First-principles data

We ran r2SCAN on CaSeO4 (I41/a) and found that its average volume per atom is 12.4 Å^3/atom.
We ran r2SCAN+rVV10 on Pb₂S (P4/nmm, #129) and found that its average volume per atom is 28.4 Å^3/atom.
When Bi2Cu2Se5 (R-3m) is calculated with r2SCAN+rVV10, the average volume per atom is 24.8 Å^3/atom.
We ran HSE06 on Rb₆As₂TeSe₃S₄ (P2₁/m, #11) and found that its average volume per atom is 36.6 Å^3/atom.
We ran r2SCAN on Ag₅Ba₂O₆ (P4/mmm, #123) and found that its average volume per atom is 16.1 Å^3/atom.
We ran r2SCAN on BeLi₂O₂ (P2, #3) and found that its average volume per atom is 7.9 Å^3/atom.
We ran r2SCAN0 on CaB₄O₇ (Pmn2₁, #31) and found that its average volume per atom is 7.9 Å^3/atom.
When Ga₂Co₂Gd (I4/mmm, #139) is calculated with r2SCAN, the average volume per atom is 16.3 Å^3/atom.
We ran r2SCAN+rVV10 on Sn₂Bi₄Te₉ (P3̄m1, #164) (spin-paired calculation) and found that its average volume per atom is 34.0 Å^3/atom.
We ran r2SCAN+rVV10 on TaTiTbN₄ (Pnma, #62) and found that its average volume per atom is 12.2 Å^3/atom.
We ran r2SCAN on ScFe₂CaN₃ (Cm, #8) and found that its average volume per atom is 12.5 Å^3/atom.
When TiRuO4 (I41md) is calculated with r2SCAN, the average volume per atom is 10.5 Å^3/atom.